Experimentally, Cd0.4Zn0.6O (alloy, wurtzite, P63mc) has an optical gap of 2.95 eV (direct, electrodeposited polycrystalline film, optical transmission). Calculations on monoclinic Cd2 O5 Zn3 (Cm) (+2.4% uniaxial strain along [100], other dimensions held) with DD-RSH-CAM yield a calculated bandgap of 2.37 eV.
With HSE06, we obtain for trigonal Ag2 B1 (P-3m1) a calculated bandgap of 0.00 eV.
Calculations on tetragonal Au1 Ge2 Mg1 Sr1 (I-4m2) with r2SCAN+SOC yield a calculated bandgap of 0.00 eV.
With HISS, we obtain for TiMoSi4C6 (Pmm2) a calculated bandgap of 0.00 eV.
Calculations on trigonal Ba3 Se2 Te1 (P-3m1) (on the lattice of Sr3Se2Te) with GLLB-SC yield a calculated bandgap of 2.73 eV.
Calculations on tetragonal Cd1 Te4 Zn3 (P-4m2) (+0.8% biaxial strain in the (001) plane) with PBEsol+U yield a calculated bandgap of 1.18 eV.
Calculations on hexagonal Hf2 N4 V1 Zr1 (P-6m2) with TM yield a calculated bandgap of 0.00 eV.
Calculations on monoclinic Cs3 Fr2 H6 Rb1 (Cm) with HISS yield a calculated bandgap of 3.46 eV.
Calculations on tetragonal Ag2 Mg1 Sr3 (P4/mmm) with AM05 yield a calculated bandgap of 0.00 eV.
Calculations on orthorhombic Al4 As1 P2 Sb1 (Pmm2) with AM05 yield a calculated bandgap of 0.48 eV.
With DSH, we obtain for cubic Al1 Hf1 Ir1 Mg1 (F-43m) a calculated bandgap of 1.32 eV.
Calculations on monoclinic As2 Lu1 Na1 O7 (C2) (on the lattice of NaScAs2O7) with mBEEF yield a calculated bandgap of 4.46 eV.
With HSE06, we obtain for rhombohedral Ag6 Ca3 In2 Sr1 (R3m) a calculated bandgap of 0.00 eV.
With HSE12, we obtain for cubic C3 Ge1 Si4 (P-43m) (at 4 GPa) a calculated bandgap of 0.00 eV.
Calculations on Al4NP2Sb (P-4m2) (+1.6% biaxial strain in the (110) plane) with PBEsol (remark: doubtful: the gap is so narrow that the bands may be crossed or inverted) yield a calculated bandgap of 0.05 eV.
Calculations on cubic Cu2 Mo1 (Fd-3m) with r²SCAN yield a calculated bandgap of 0.00 eV.